DFT results

trigonal MgNiTeO6 (P-31c) by r2SCAN+U → formation energy per atom -1.49 eV atom⁻¹
rhombohedral AgNiMoF6 (R3) by r2SCAN+U → formation energy per atom -2.25 eV atom⁻¹
hexagonal SrPtSi (P63/mmc) by PBE → formation energy per atom -0.88 eV atom⁻¹
cubic KAg3F4 (Pm-3m) by r2SCAN → formation energy per atom -1.57 eV atom⁻¹